First-principles data

Within r2SCAN, C2GaSiTa4 [P-6m2] is found to have a worst-axis ρ_0λ of 34.7 ×10⁻¹⁶ Ω m².

Al3AuTi2 [P6_3/mmc] was studied in r2SCAN, where its optical reflectivity R at 450 nm equals 48 %, its optical reflectivity R at 550 nm equals 52 %, its optical reflectivity R at 633 nm equals 54 % and its optical reflectivity R at 650 nm equals 54 %.

Within r2SCAN, AgLaSr2 [P4mm] is found to have a density of states at the Fermi energy of 0.80 per eV per atom.

C7H3Li2NO4 [C2/c] was studied in r²SCAN+rVV10, where its electron effective mass m_e* at 2° to [101] equals 2.4 mₑ, its electron effective mass along the b axis equals 22 mₑ and its electron effective mass m_e* at 3° to [10−1] equals 35 mₑ.

Ca2Cu3InGa4 [P-4m2] was studied in r2SCAN, where its CIELAB lightness L* equals 84, its color coordinate a* equals -2, its b* equals 15 and its C* value in CIELAB color space equals 15.

Within r2SCAN, Ir2La3Pd2Si4 [Immm] is found to have an average Bader volume of La of 20.9 Å³, an average Bader volume of Ir of 21.9 Å³, an average Bader volume of Pd of 23.1 Å³ and an average Bader volume of Si of 16.7 Å³.

As2Pd2Sr [I4/mmm] was studied in r2SCAN, where its average QTAIM charge of Sr equals 1.42 e, its average QTAIM charge of Pd equals -0.32 e and its average QTAIM charge of As equals -0.39 e.

Within r2SCAN, Ca2AlTaO6 [I4/m] is found to have a hole eff. mass (ab plane) of 3.0 mₑ and a hole effective mass along c of 1.2 mₑ.